Calculated properties

[DD-PBE0 on HSE06 geometries] HfO2 [Pca21, orthorhombic], Ti_{Hf}–V_{O} complex, charge +1, spin 1/2, on the O site with 4 Hf at a mean 2.18 Å, about C1 symmetry, nucleus: Ti with 6 O at 1.91 to 2.30 Å, part of the defect and with the most spin (remark: the electron may be partly the host's own): net spin on the atom (in its Voronoi cell) = 0.858 electrons